Calculated properties

- hydroxylated monoclinic HfO2(-111), with 2.3 terminal OH and 2.3 bridging OH per nm², Cl atom (in Cl2P; bonded to P, and to Hf of the surface) of reacted PCl3 (split into Cl2P (on Hf and O) and Cl (on Hf)), coverage 0.76 per nm²: HSE06 ΔSCF on r2SCAN+rVV10 geometries (remark: its lab check passed, but had no case like this; other products may be lower) binding energy E_b of the chlorine 2p3/2 level with respect to the vacuum level of the surface without adsorbates (calibrated to one measured line) 204.26 eV
- Si(100)-(2×1), with one OH and one H on each dimer, and every OH on the same side of the row, Cl atom (in Cl2Si; bonded to Si; one of 2 alike) of reacted SiCl2 (turned into Cl2HOSi (with OH from the slab, on Si)), coverage 0.85 per nm²: r2SCAN ΔSCF on r2SCAN+rVV10 geometries (remark: its lab check passed, but had no case like this; the surface is metastable, as it has a lower form; other products may be lower) binding energy E_b of the chlorine 2p3/2 level with respect to the vacuum level of the surface without adsorbates (calibrated to one measured line) 204.16 eV